At the r2SCAN level, bulk SiGe (F-43m) in which Be substitutes for 6.25% of the Si (N_Be = 1.5×10²¹ cm⁻³) (periodically doped ordered alloy, neutral dopants in the -43m-symmetric configuration, cell held at the pristine r2SCAN size and shape) (remark: not checked against measurements) shows an average Be nearest-neighbor distance of 2.270 Å, an off-centre displacement of beryllium of 0.00 Å and an average nearest-neighbor distance of the replaced atom in the undoped crystal of 2.402 Å.